r2SCAN predicts that the Si_N substitutional defect near the Si$_3$N$_4$/GaN interface, polar-face model (distance from interface 1 3.9 Å, within GaN, (0001) Ga-face in contact with Si$_3$N$_4$) (remark: one site in one model; shallow levels aren't counted; includes a wider rearrangement of the stack) has a stable charge with the Fermi level at the VBM of GaN of 3 e and a stable charge with the Fermi level at the CBM of GaN of -1 e.
r2SCAN predicts that Ge on Ga's site with added H near the interface of SiO2 on the polar faces of GaN (3.2 Å into the GaN from interface 1, the Ga face, (0001), of GaN against SiO2) (remark: one site in one model; shallow levels aren't counted) has a stable charge with the Fermi level at the VBM of GaN of 2 e and a stable charge with the Fermi level at the CBM of GaN of 1 e.